Q: What does the study of doping limits (r²SCAN+rVV10, against HSE06's band edges) give for pirquitasite (Ag2ZnSnS4) (I-4, no. 82)?
A: The p-type pinning level E_pin − E_VBM is 0.18 eV and the n-type doping limit below the conduction band minimum is 0.26 eV.

Task: estimate the the study of doping limits (r²SCAN+rVV10, against HSE06's band edges) result for BaCu2SeS (Pnma, no. 62).
Answer: p-type pinning level E_pin − E_VBM -0.91 eV and n-type doping limit below the conduction band minimum 1.45 eV

Q: What does the study of doping limits (r²SCAN, against HSE06's band edges) give for Cu2SiO3 (Cmc21, no. 36)?
A: The p-type pinning level E_pin − E_VBM is -0.53 eV and the n-type doping limit below the conduction band minimum is 1.60 eV.

Task: estimate the the study of doping limits (r²SCAN, against HSE06's band edges) result for K2SnO3 (Pnma, no. 62).
Answer: p-type pinning level E_pin − E_VBM 0.49 eV and n-type doping limit below the conduction band minimum -0.45 eV

Task: estimate the the study of doping limits (r²SCAN+rVV10, against HSE06's band edges) result for perovskite BaZrS3.
Answer: p-type pinning level E_pin − E_VBM 0.36 eV and n-type doping limit below the conduction band minimum -0.98 eV

Task: estimate the the study of doping limits (r²SCAN+rVV10, against HSE06's band edges) result for RbLuSe2 (P63mc).
Answer: p-type pinning level E_pin − E_VBM -0.69 eV and n-type doping limit below the conduction band minimum -0.46 eV

Task: estimate the the study of doping limits (r²SCAN, against HSE06's band edges) result for CuGaCl4 (P-42c, no. 112).
Answer: p-type pinning level E_pin − E_VBM -0.11 eV and n-type doping limit below the conduction band minimum 2.15 eV

Q: What does the study of doping limits (r²SCAN, against HSE06's band edges) give for wurtzite InP (P63mc, no. 186)?
A: The p-type pinning level E_pin − E_VBM is -0.48 eV and the n-type doping limit below the conduction band minimum is -0.85 eV.

Task: estimate the the study of doping limits (r²SCAN+rVV10, against HSE06's band edges) result for K2BeZnP2 (Pmmn, no. 59).
Answer: p-type pinning level E_pin − E_VBM -0.67 eV and n-type doping limit below the conduction band minimum -0.50 eV

Q: What does the study of doping limits (r²SCAN+rVV10, against HSE06's band edges) give for BaCa4Te5 (R-3m, no. 166)?
A: The p-type pinning level E_pin − E_VBM is -0.76 eV, the n-type doping limit below the conduction band minimum is -1.06 eV and the higher of the two doping limits, each measured into the gap from its band edge is -0.76 eV.

Task: estimate the the study of doping limits (r²SCAN, against HSE06's band edges) result for NaYO2 (R-3m, no. 166).
Answer: p-type pinning level E_pin − E_VBM 1.13 eV and n-type doping limit below the conduction band minimum 1.29 eV

Task: estimate the the study of doping limits (r²SCAN+rVV10, against HSE06's band edges) result for CaMg2As2 (P-3m1, no. 164).
Answer: p-type pinning level E_pin − E_VBM -0.49 eV and n-type doping limit below the conduction band minimum -0.19 eV

Q: What does the study of doping limits (r²SCAN, against HSE06's band edges) give for BeSiAs2 (Pmc21)?
A: The p-type pinning level E_pin − E_VBM is -0.54 eV and the n-type doping limit below the conduction band minimum is -0.01 eV.

Task: estimate the the study of doping limits (r²SCAN+rVV10, against HSE06's band edges) result for NaZnP (P4/nmm, no. 129).
Answer: p-type pinning level E_pin − E_VBM -0.69 eV and n-type doping limit below the conduction band minimum 0.48 eV